DFT results

Calculations on Pt5AgSi (P4/mmm) (r2SCAN-optimized geometry) with r2SCAN + Boltzmann transport with a constant relaxation time (remark: this method missed its lab check on Hall coefficients for a constant mean free path; the mean Hall coefficient's sign depends on the scattering that is assumed; may not be converged) yield an ordinary weak-field Hall coefficient at 295 K (negative if electron-like) (field along a) of -0.541 ×10⁻¹⁰ m³/C, an ordinary weak-field Hall coefficient at 295 K (negative if electron-like) (field along c) of -1.36 ×10⁻¹⁰ m³/C and an ordinary weak-field Hall coefficient at 295 K (negative if electron-like) (averaged over directions) of -0.815 ×10⁻¹⁰ m³/C.

With r2SCAN meta-GGA, we obtain for Zr-Al divacancy in Zr4Al3 (P6/mmm) (remark: this method missed its lab check on diffusion in compounds; a lower path may exist; uses lower magnetic states in which it wasn't relaxed) a migration barrier (along c) of 2.35 eV and an activation energy of diffusion, formation plus migration (along c, stoichiometric crystal at 300 °C) of 6.53 eV.

With ωB97M-V/C-PCM//B3LYP-D4, we obtain for the aqueous reaction HF + Si(GeH3)3(SiH2OH) → SiH2F(OH) + SiH(GeH3)3 (undissociated molecules at 1 mol/L in pure water, no explicit solvent) (remark: checked against only a few measurements) a Gibbs energy of reaction at 25 °C of -139.7 kJ/mol.

With ωB97M-V//ωB97X-D3(BJ), we obtain for gaseous In(OAc)3 (name: tris(acetato)indium) (remark: not checked against measurements) a vertical ionization energy of 10.65 eV, an adiabatic ionization energy (the cation is rearranged) of 9.63 eV, an adiabatic electron affinity of 0.85 eV and an anion vertical detachment energy of 3.07 eV.

With ωB97X-D3(BJ), we obtain for gas-phase abstraction from SiH2I2 by atomic hydrogen to form SiHI2 and H2 a H-H distance (new bond in the second product) of 0.76 Å and a H-H Mayer bond order (new bond in the second product) of 1.00.

With r2SCAN+rVV10, we obtain for the reaction NH3(g) → NH2* + H* (dissociative adsorption) at the two atoms of one dimer (bare Si and bare Si) on otherwise H-covered Si(001)-2×1 (2.36 nm² cell) a length of the new N-Si bond in the product of 1.73 Å and a length of the new H-Si bond in the product of 1.50 Å.

Calculations on the reaction Ru(EtCp)2 → C14H17Ru* + H* (by C-H scission, on the surface's metal atoms; Ru(EtCp)2 = bis(ethylcyclopentadienyl)ruthenium) at a full inhibitor layer of dichlorodimethylsilane (bound by SiMe2Cl2 → SiC2H6Cl* + Cl*; 1.7 per nm²), less one molecule per cell, on bare TiN(100) (1.78 nm² cell, gas at 10 Pa) with transition-state theory on optB88-vdW//r2SCAN+rVV10 (remark: not checked against measurements; assumes that the H is carried off; from a constrained structure, not a true saddle; its electronic state is in doubt; other bonds change too; with estimated vibrations) yield a log10 of the net rate per site in s⁻¹, ignoring competing reactions (150 °C) of 1.4, a log10 of the net rate per site in s⁻¹, ignoring competing reactions (250 °C) of 2.9 and a log10 of the net rate per site in s⁻¹, ignoring competing reactions (350 °C) of 2.4.

Calculations on CH3N(CH3)CCH on Al/Ni-terminated NiAl(110) with optB88-vdW//rev-vdW-DF2 (remark: the same calculation in rev-vdW-DF2 missed its lab check) yield an adsorption energy (negative if bound) of -2.41 eV and a formation energy (against CH4(g), NH3(g) and H2(g)) of 4.27 eV.

Calculations on In3Te4 (R-3m) (r2SCAN-optimized geometry) with DFT (PBEsol) (remark: without dispersion, so weakly bound layers or chains may lie too far apart) yield a ballistic conductance per area (across the (0001) plane) of 0.0892 ×10¹⁵ S/m², a ballistic conductance per area (across the (10-10) plane) of 0.225 ×10¹⁵ S/m², a ballistic conductance per area (across the (11-20) plane) of 0.222 ×10¹⁵ S/m² and a ballistic conductance per area (across the (10-11) plane) of 0.224 ×10¹⁵ S/m².

Calculations on one impact of a neutral 4 eV Xe atom on adsorbate-free Pt(111) (configuration of maximum force on the projectile, approach at 45° from perpendicular, extrapolated incoming path passing two first-layer Pt atoms at 1.72 and 1.99 Å, target temperature 0 K) with r2SCAN molecular dynamics (remark: one trajectory, not a mean) yield a force on the projectile of 6.1 eV/Å, a distance from the projectile to the nearest Pt atom of 2.32 Å, a depth of the projectile (below the host's highest atom, negative above it) of -2.15 Å and a kinetic energy of the projectile of 2.33 eV.

Calculations on the elementary step Al(CH2CHCH2)Cl2* → Al(CH2CHCH2)Cl* + Cl* at the Al/Co-terminated (110) surface of CoAl with rev-vdW-DF2 (remark: this method missed its lab check) yield an activation barrier from the adsorbed reactant of 0.13 eV and an energy of the transition state relative to the gas-phase reactant of -2.87 eV.

Calculations on the reaction of adsorbed NiCl2 with adsorbed Si to give adsorbed NiCl and adsorbed SiCl on Ni-terminated δ-Ni2Si(100), indexed with b < a < c with harmonic transition-state theory on RPBE//rev-vdW-DF2 (remark: the saddle is only one stage's, and another may be higher; DFT didn't follow the whole path) yield a log10 of the backward rate constant in s⁻¹ (300 °C, per site at unit coverages) of 8.2.

With ωB97X-D3(BJ), we obtain for the gas-phase abstraction Pt(MeCp)(CH3)3 + H → Pt(MeCp)(CH2)(CH3)2 + H2 a C-H distance (reacting bond in the first reactant) of 1.10 Å, a C-H Mayer bond order (reacting bond in the first reactant) of 0.96, a Hirshfeld charge on the Pt in the first reactant of 0.49 e and a Hirshfeld charge on the C at the reaction site in the first reactant of -0.22 e.

Calculations on the reaction O-H* + AlMe3 → O-AlMe2* + CH4 (first ligand exchange) on hydroxylated α-Al2O3(0001), with 15.3 bridging OH per nm² (1.37 nm² cell) with transition-state theory on RPBE//r2SCAN+rVV10 (remark: r2SCAN+rVV10 missed its lab check on barriers) yield a log10 of the rate of crossing the barrier in s⁻¹ (from the gas at 1 Torr, per free site, 300 °C) of -7.5, a log10 of the rate of crossing the barrier in s⁻¹ (from the gas at 1 Torr, per free site, 400 °C) of -6.7, a log10 of the rate constant of crossing the barrier in s⁻¹ (from the adsorbed state, 100 °C) of -0.1, a log10 of the rate constant of crossing the barrier in s⁻¹ (from the adsorbed state, 200 °C) of 2.6, a log10 of the rate constant of crossing the barrier in s⁻¹ (from the adsorbed state, 300 °C) of 4.3 and a log10 of the rate constant of crossing the barrier in s⁻¹ (from the adsorbed state, 400 °C) of 5.6.

With r2SCAN+rVV10, we obtain for vanadium on W's site in free-standing monolayer WS2 (2H) under 2% biaxial compression a most stable charge with Fermi level in mid gap of -1 e.

Calculations on B replacing N in wurtzite AlN (charge state +4, off-site B (interstitial–vacancy-like), free-carrier scattering neglected, defect concentration 1×10²⁰ cm⁻³, directionally averaged) with r2SCAN + T-matrix and Boltzmann transport (remark: this method missed its lab check on dopants that give free carriers; the defect's scattering is probably a little low) yield a reduction of the lattice thermal conductivity at 300 K of 68 % and an added thermal resistivity at 300 K of 6.1 m K/kW.

Calculations on a freestanding HfO2 membrane with (011) faces and 8 cation layers, derived from the polar oIII polymorph (Pca2_1) (ε_biaxial = -3%, 1 OH⁻(ads) on P+ and 1 H⁺(ads) on P− per cell of area 35 Å², polar axis ∥ [001]) with r2SCAN on r2SCAN+rVV10 geometries (remark: not checked against measurements; it may have no barrier to the lower form; only metastable) yield a surface energy (mean of both faces, relative to the equally strained crystal and free H2O at 0 K) of 1.19 J/m2, an energy relative to the bulk monoclinic (P21/c) phase without strain and free H2O at 0 K of 478.3 meV per cation and an energy change from the bare film (per pair of charges put on the faces, taking up H2O, negative if favorable) of -4.463 eV.

With scalar-relativistic Hartree-Fock, we obtain for an isolated neutral Ru–Ir atom pair (lowest state found, referenced to the free atoms) (remark: not checked against measurements) an interaction energy (0.9 Å apart) of 405.6 eV and an interaction energy (1 Å apart) of 243.6 eV.

Calculations on the insertion reaction ZrCl4 + SiCl2 → Zr(SiCl3)Cl3 in the gas phase with ωB97X-D3(BJ) yield a Zr-Cl distance (reacting bond in the first reactant) of 2.31 Å, a Zr-Cl Mayer bond order (reacting bond in the first reactant) of 1.12 and a Hirshfeld charge on the Zr in the first reactant of 0.63 e.

With rev-vdW-DF2, we obtain for CH3C(CH2)CH3(ads) → CH3C(CH2)CH2(ads) + H(ads) on Si-terminated tetragonal MoSi2(112) a C-H distance in the transition state (breaking bond) of 1.39 Å, a magnitude of the transition state's imaginary frequency (rigid slab) of 898 cm-1, a net Bader charge on the adsorbate in the transition state of -0.60 e and a zero-point correction to the forward barrier of -0.17 eV.

Calculations on Sb-doped Ge (Fd-3m, 8.1×10²⁰ cm⁻³, 1.85 at.% substitutional Sb) (non-SOC calculation, ordered array of neutral impurities, host at its undoped r2SCAN lattice constants, conduction band edge defined at L) with HSE06 on r2SCAN geometries (remark: not checked against measurements) yield a number of free electrons per dopant of 1.

Calculations on GaN in the flat-layer P6_3/mmc-type hexagonal structure (planarity imposed), 4.17% of cation sites occupied by B (in-plane cell vectors of the wurtzite phase's (0001) plane scaled by 0% biaxial strain, one special quasi-random Ga46B2N48 cell) with r2SCAN+rVV10 yield a mean Bader charge of Ga of 1.70 e, a mean Bader charge of B of 2.29 e and a mean Bader charge of N of -1.72 e.

With HSE06 on r2SCAN+rVV10 geometries, we obtain for antipolar orthorhombic (Pbca) HfO2 co-doped with 3.12 cat.% La and 3.12 cat.% Nb (fully relaxed, single Hf30LaNbO64 SQS) (remark: not checked against measurements) a highest filled level relative to the polar Pca21 phase's (aligned at the anions) of -0.04 eV and a lowest empty level relative to the polar Pca21 phase's (aligned at the anions) of 0.00 eV.

With PBEsol ΔSCF on r2SCAN+rVV10 geometries, we obtain for a surface N atom (bonded to 2 Si, and to S of the adsorbate; 0.2 Å below the adsorbate-free surface's top heavy atom) beside reacted EtSH (split into C2H5S (on N and Si) and H (on Si)) on bare β-Si3N4(0001) (coverage 0.67 per nm²) (remark: its lab check passed, but had no case like this; the surface is metastable, as it has a lower form; other products may be lower) a core-level N 1s binding energy (from the vacuum level of the adsorbate-free surface, calibrated to one measured line) of 404.38 eV and a core-level N 1s binding-energy shift (relative to the substrate's own line) of 1.57 eV.

Calculations on fluorine incorporated in place of oxygen in an amorphous oxide of In, Ga and Zn in the atomic ratio 2:1:3 (mean value over the sites) with HSE06 (relaxed in HSE06) (remark: a learned potential made the glass; not checked against measurements; the sites that gave a value needn't be typical) yield a reaction energy of filling the O vacancy (negative if favourable) (from ½F2, charge +2 when empty and +1 when filled, Fermi level at the conduction band minimum) of -4.34 eV.

Calculations on an added Al atom (bonded to 1 O at 1.87 Å, 1 C at 2.07 Å and 1 Al at 2.83 Å; in the electrode's outer plane) at Al on Ti's site (in the electrode's outer plane) in a stack of amorphous HfO2 capacitor with Ti3AlC(001) electrodes with r2SCAN ΔSCF (remark: atoms' shifts narrowly missed their lab check; one small model of the interface; the stack's own moments are left out) yield a core-level Al 2p binding energy (from the Fermi level, calibrated to one measured line) of 73.72 eV.

Calculations on Y-O bond breaking by H3PO4(aq) in Y2O3 modeled as an Y(OH)2(H2O)-OY(OH)2(H2O) cluster (with 3 extra explicit water molecules and 1 M etchant, route where the new group first attaches to the metal) with ωB97M-V/SMD//B3LYP-D4 (remark: this method missed its lab check; no saddle was found, so a constrained structure stands in for it; includes the metal's uptake of water; the metal may hold too few waters; forms with a further bridge, which can be much lower, were left out) yield an electronic energy of the first transition state relative to the separated reactants (Y-O forms) of -214.1 kJ/mol.

With r2SCAN+rVV10//rev-vdW-DF2, we obtain for CF2* dissociation to CF* + F* at the (211) surface of iridium (remark: not checked against measurements) a reaction energy (each species adsorbed separately) of -0.72 eV.

With r2SCAN with HSE06 band edges, we obtain for O on Ge's site in zinc-blende GeSi (F-43m) (remark: a less sure level) a transition level above valence band (0/-1) of 0.61 eV and a transition level below conduction band (0/-1) of 0.48 eV.

With RPBE on r2SCAN+rVV10 geometries, we obtain for a zero-bias MIM junction of FE Hf0.5Zr0.5O2(111) (Pca2_1) with Ru(0001) on both sides (hcp ruthenium strained onto a cation-ordered film of 8 cation planes, sharp-interface monodomain model, polarization relative to the cubic CaF₂-type structure) (remark: the same calculation in HSE06 missed its lab check) an electron barrier (interface that the polarization points away from) of 1.63 eV, an electron barrier (interface that the polarization points toward) of 1.83 eV, a hole barrier (interface that the polarization points away from) of 2.50 eV and a hole barrier (interface that the polarization points toward) of 2.30 eV.

Calculations on interstitial H (charge 0; as H on metal; nearest metals Zn at 1.7 Å, Zn at 1.7 Å, Ga at 2.7 Å, Zn at 3.1 Å and In at 3.2 Å) in amorphous In-Ga-Zn oxide (In:Ga:Zn = 1:1:2) with r2SCAN meta-GGA (remark: not checked against measurements; a learned potential made the glass; the structure isn't a minimum in HSE06; this form is never the stable one in HSE06) yield a standard deviation of the whole ESR pattern from In, Ga and H hyperfine splittings of 11.7 mT, a standard deviation of the whole ESR pattern from In, Ga and H hyperfine splittings (without the nucleus that adds most) of 6.1 mT and a participation ratio of the spin (as a share of a cell of about 160 atoms) of 0.055.

Calculations on CHCCCH_ads on molybdenum (321) with detailed balance with unit sticking on rev-vdW-DF2 (remark: this method missed its lab check on binding energies) yield a log10 of the desorption rate constant in s⁻¹ (200 °C) of -42.5, a log10 of the desorption rate constant in s⁻¹ (300 °C) of -31.9 and a log10 of the desorption rate constant in s⁻¹ (400 °C) of -24.5.